Computed values

We ran hybrid DFT (HSE06) on fluorine on the oxygen site in Sr3Ta6Si4O26 (P-62m) (crystallographic site 3f, (x, y, z) = (0.78, 0, 0)) (remark: further charges may be stable) and found that its transition level above valence band (+1/0) is 4.71 eV and its transition level below conduction band (+1/0) is 0.00 eV. When a hafnium-site vacancy in CeHf3O8 (P-1) (Wyckoff position 2i (0.23, 0.71, 0.99), at the chemical potential limit that most favours the defect) is calculated with r2SCAN with HSE06 band edges (remark: further charges may be stable), the formation energy with Fermi level at valence band top (charge +2) is 4.05 eV, the formation energy with Fermi level at valence band top (charge +1) is 4.51 eV, the formation energy with Fermi level at valence band top (charge 0) is 5.94 eV, the formation energy with Fermi level at valence band top (charge -1) is 7.60 eV, the formation energy with Fermi level at valence band top (charge -2) is 9.39 eV and the formation energy with Fermi level at valence band top (charge -4) is 12.90 eV. We ran hybrid DFT (HSE06) on Pr on Cd's site in CsCdBr3 (P63/mmc) (remark: further charges may be stable; 4f levels left out) and found that its transition level above valence band (+1/-1) is 3.30 eV and its transition level below conduction band (+1/-1) is 0.82 eV. We ran hybrid DFT (HSE06) on Ba on Hf's site next to N on O's site in monoclinic HfO2 (P21/c) (remark: Ba_Hf–N_O(+4) may not be converged; the host may rearrange around Ba_Hf–N_O(+4)) and found that its net spin moment (charge +4) is 1 μB.